Computed values

Al5N4P (space group I-4m2), neutral interstitial N, 50-atom cell, from the pure elements / DFT (r2SCAN) / ΔE_f: -0.06 eV
ScPdIn5 (space group P4/mmm) / DFT (r2SCAN) / electronic density of states near the Fermi level (within about 0.4 eV): 0.377 states/eV per atom
CaLaSe2 (space group I4_1/amd), (0 0 1) surface plane, 8.9 Å film / hybrid DFT (HSE06) (remark: doubtful) / E_vac − E_F: 2.17 eV
Co5Ag3 (space group Cmmm) / hybrid DFT (HSE06) / computed band gap: 0.00 eV
Fe2Co2Ge, (0001) film, about 12 Å thick (on the ordered crystal's own axes) / DFT (r2SCAN) / total magnetic moment per atom: 1.72 μB per atom
Ta4Nb3 (space group R-3m), neutral missing Ta atom (next to 4 Nb and 4 Ta), 28-atom cell / DFT (r2SCAN) / mean outward displacement of first-shell atoms from the defect site: -0.152 Å / maximum change in position of a host atom: 0.194 Å
MgZn6Se5Te2 (space group R3m), neutral missing Zn atom (site 2 of 6), 42-atom cell / BEEF-vdW (remark: doubtful) / total spin magnetic moment of the cell: 0.222 Bohr magnetons / maximum local spin moment: 0.036 Bohr magnetons
Ti5Sb (space group Cmmm) / DFT (r2SCAN) / electronic density of states near the Fermi level (within about 0.2 eV): 1.073 states/eV per atom
PdAu3In3Sn3 (space group P3m1), neutral Au on the In site (next to 4 Au, 3 In and 3 Sn), 30-atom cell / DFT (r2SCAN) / mean outward displacement of first-shell atoms from the defect site: -0.039 Å / maximum change in position of a host atom: 0.184 Å
TaAl2 (space group Pnma) / r2SCAN+D3(BJ)-ATM / electronic density of states near the Fermi level (within about 0.4 eV): 0.369 states/eV per atom
Hf5ZnSb3 (space group P6_3/mcm), neutral missing Zn atom, 36-atom cell, from the pure elements / optPBE-vdW (remark: doubtful: it includes the strain energy of another functional's geometry) / ΔE_f: 1.22 eV
Sc5PdNi4 (space group P4/mmm), neutral Pd on the Sc site (site 1 of 3), 40-atom cell / DFT (r2SCAN) / electronic density of states near the Fermi level (within about 0.4 eV): 0.637 states/eV per atom
CaPb2O2Cl2 (space group C2/m), sheet, 1 layer / vdW-DF3-opt2 / E_vac − E_CBM: 3.25 eV
HfSSe (space group P1) / HSE06+D3(BJ) / computed maximum gap around the Fermi energy: 1.426 eV / computed E_LUMO − E_HOMO: 1.426 eV
Cu2ZrSSeTe (space group C2/m) / DFT-PBEsol / volume per atom: 22.0 Å3/atom
Fe3GaAl2 (space group P4/mmm), (1 0 1) surface plane, 10.8 Å film / PBEsol+DMFT / largest paramagnetic-state d-shell local moment at long times: 2.218 Bohr magnetons / max. instantaneous d moment: 2.519 Bohr magnetons